Crystal	Theory	Remark	n-type barrier height [eV]	p-type barrier height [eV]
C2/m Nb6C5(11-1) on Cmcm BaPdS2(110)	r2SCAN+rVV10 with HSE06 band edges	this method failed a lab check: a barrier's change between two metals on one substrate	0.000335	1.20